Calculated properties

At the r2SCAN+rVV10 level, a neutral W vacancy (14-fold site) in W8Cr (I4/mmm) (27-atom cell) shows a density of states within about 0.4 eV of the Fermi level of 0.536 states/eV per atom.
According to DFT-PBEsol, the V_Pd^{×} defect in Ag2 Al1 Pd2 (I4/mmm, #139) (25-atom host supercell) has a density of states within about 0.4 eV of the Fermi level of 0.289 states/eV per atom.
According to r2SCAN+rVV10, Al1 N1 Zr3 (Cmcm, #63) has a density of states within about 0.4 eV of the Fermi level of 0.546 states/eV per atom.
At the DFT (r2SCAN) level, the As_Nb defect in cubic BaNbO3 (1 in every 7 substituted) shows a density of states within about 0.4 eV of the Fermi level of 0.208 states/eV per atom.
At the TM level, the H_i^{×} defect in B1 P2 Ti6 (P-62m, #189) (27-atom host supercell) shows a density of states within about 0.4 eV of the Fermi level of 0.469 states/eV per atom.
According to hybrid DFT (HSE06), the Pb_Mg defect (site 3 of 3) in Ir4 Mg3 Nb1 (P4/mmm, #123) (1 in every 12 substituted) has a density of states within about 0.4 eV of the Fermi level of 0.144 states/eV per atom.
According to r2SCAN+SOC, the v_V^{×} defect in Pd9 V1 Zn2 (P4/mmm, #123) (48-atom host supercell) has a density of states within about 0.4 eV of the Fermi level of 0.889 states/eV per atom.
According to optB88-vdW, Al4 Hf1 Ni2 Zn1 (I4/mmm, #139) has a density of states within about 0.4 eV of the Fermi level of 0.378 states/eV per atom.
At the DFT (r2SCAN) level, the V_Ir^{×} defect (next to 1 Co and 11 Ir) in Co1 Ir8 (I4/mmm, #139) (27-atom host supercell) shows a density of states within about 0.4 eV of the Fermi level of 1.027 states/eV per atom, a spin polarisation near the Fermi level of 0.93 %, a net spin moment of the cell of 4.52 μB and a largest spin moment on one atom of 1.907 μB.
According to hybrid DFT (HSE06), ordered Ti2MnRh2AuAl1.5Ga0.5 (Fmm2, #42) has a density of states within about 0.4 eV of the Fermi level of 0.262 states/eV per atom and an energy of mixing from Ti2MnRh2AuGa2 and Ti2MnRh2AuAl2 in the P-4m2 structure of -0.516 meV/atom.
At the DFT-PBEsol level, the Ga_Zn defect (site 3 of 3) in In1 Zn12 (I4/mmm, #139) (doped with 8.33% gallium) shows a density of states within about 0.4 eV of the Fermi level of 0.309 states/eV per atom.
At the vdW-DF-cx level, the Y_Ba defect in Au1 Ba6 Pt2 (P-31m, #162) (1 in every 18 substituted) shows a density of states within about 0.4 eV of the Fermi level of 0.575 states/eV per atom.